Computed values

r2SCAN+rVV10 run on polar orthorhombic (Pca21) ZrO2 with Ho on 18.8% of the cation sites and compensating vacancies on 4.69% of the O sites, stress-free, one quasi-random Zr26Ho6O61 cell, single domain, axis 1 the long one and 3 along the polarization as counted from fluorite (remark: not checked against measurements; the polar phase is strongly distorted; a more distorted form of the stress-free polar phase is lower) finished: piezoelectric tensor component e33 = -0.09 C m⁻², piezoelectric tensor component e31 = 1.01 C m⁻², piezoelectric tensor component e32 = -0.25 C m⁻², piezoelectric tensor component e15 = 0.25 C m⁻², piezoelectric tensor component e24 = 0.84 C m⁻²
DFT-PBEsol run on polar orthorhombic (Pca21) ZrO2 with La on 3.12% of the cation sites and V on 3.12% of the cation sites, stress-free, one quasi-random Zr30LaVO64 cell, single domain, axis 1 the long one and 3 along the polarization as counted from fluorite (remark: not checked against measurements) finished: piezoelectric tensor component e33 = -1.87 C m⁻², piezoelectric tensor component e31 = -2.33 C m⁻², piezoelectric tensor component e32 = -2.01 C m⁻², piezoelectric tensor component e15 = -0.41 C m⁻², piezoelectric tensor component e24 = 0.82 C m⁻²
DFT-PBEsol run on HfO₂ (polar orthorhombic, No. 29) doped with La and W on 6.25% and 3.12% of the cation sites respectively, σ = 0, Hf₂₉La₂WO₆₄ SQS (one configuration), monodomain, direction 1 = longest axis, direction 3 = +P defined from the fluorite structure (remark: not checked against measurements) finished: piezoelectric tensor component e33 = -1.52 C m⁻², piezoelectric tensor component e31 = -1.92 C m⁻², piezoelectric tensor component e32 = -1.47 C m⁻², piezoelectric tensor component e15 = -0.26 C m⁻², piezoelectric tensor component e24 = 0.66 C m⁻²
DFT (LDA) run on Hf₀.₂₅Zr₀.₇₅O₂ (Pca2₁) doped with Si at 3.12% of the cation sublattice, σ = 0, Zr₂₄Hf₇SiO₆₄ SQS (one configuration), monodomain, direction 1 = longest axis, direction 3 = +P defined from the fluorite structure (remark: not checked against measurements) finished: piezoelectric tensor component e33 = -1.79 C m⁻², piezoelectric tensor component e31 = -1.50 C m⁻², piezoelectric tensor component e32 = -1.71 C m⁻², piezoelectric tensor component e15 = -0.27 C m⁻², piezoelectric tensor component e24 = 0.90 C m⁻²
r2SCAN+rVV10 run on wurtzite-structure AlN containing 4.17 at.% beryllium and 4.17 at.% titanium relative to total cations, zero pressure, one Al₄₄Be₂Ti₂N₄₈ SQS, single-domain state (remark: not checked against measurements) finished: piezoelectric tensor component e33 = 1.56 C m⁻², piezoelectric tensor component e31 = -0.54 C m⁻², piezoelectric tensor component e15 = -0.26 C m⁻², effective piezoelectric stress coefficient e31,f of a clamped film = -1.02 C m⁻²
DFT-PBEsol run on HfO₂ (polar orthorhombic, No. 29) doped with Y and W on 12.5% and 6.25% of the cation sites respectively, σ = 0, Hf₂₆Y₄W₂O₆₄ SQS (one configuration), monodomain, direction 1 = longest axis, direction 3 = +P defined from the fluorite structure (remark: not checked against measurements) finished: piezoelectric tensor component e33 = -1.56 C m⁻², piezoelectric tensor component e31 = -2.00 C m⁻², piezoelectric tensor component e32 = -1.55 C m⁻², piezoelectric tensor component e15 = -0.29 C m⁻², piezoelectric tensor component e24 = 0.62 C m⁻²
DFT-r2SCAN run on polar orthorhombic (Pca21) ZrO2 with N on 1.56% of the anion sites and H on 1.56% of the anion sites, stress-free, Zr32O62NH cell, single domain, axis 1 the long one and 3 along the polarization as counted from fluorite (remark: not checked against measurements) finished: piezoelectric tensor component e33 = -1.27 C m⁻², piezoelectric tensor component e31 = -1.80 C m⁻², piezoelectric tensor component e32 = -1.82 C m⁻², piezoelectric tensor component e15 = -0.29 C m⁻², piezoelectric tensor component e24 = 0.69 C m⁻²